[DFT (PBEsol)] rutile tin dioxide: lattice parameter along the a axis = 4.762 Å, c lattice constant = 3.206 Å, mass density = 6.885 g/cm³, mean NN distance = 2.062 Å, mean bond length at the Sn site for 6-fold coordination = 2.065 Å; vs experiment: a = 4.738, c = 3.188 Å (rutile, 299 K, X-ray diffraction), density = 6.95 g/cm³ (298 K)
[HSE06@PBE] BCT-zinc oxide, (100) face, thickness t = 8.4 Å: E_vac − E_CBM = 4.39 eV; vs experiment: ZnO (P63mc): electron affinity = 4.5 eV